Calculated properties

## In3Ga3Al4Sb10 in Pm
GGA-PBEsol results
alloy formation enthalpy from the Cm parent compounds Ga3Al2Sb5 and In3Al2Sb5: 3.223 meV atom⁻¹